Formula; Symmetry; System; Method; Distance from the B atom to its nearest neighbour, N (charge +4) [Å]; Displacement of the B atom from the lattice site (charge +4) [Å]
Ta3N5; Cmcm; B on N's site, on the 4c site with 4 Ta neighbours at a mean 2.14 Å; DFT-HSE06; 1.47; 3.19